Simulation summary

* rhombohedral Ba2ZnAl (space group R3m, no. 160): DFT-LDA electronic density of states near the Fermi level (within about 0.2 eV) 1.204 states/eV per atom, mean Fermi velocity ⟨vF⟩ 2.172 10⁵ m/s
* Ti2Sn (space group I4/mmm), (001) surface, 4.5 Å film: DFT (PBEsol) electronic density of states near the Fermi level (within about 0.2 eV) 1.923 states/eV per atom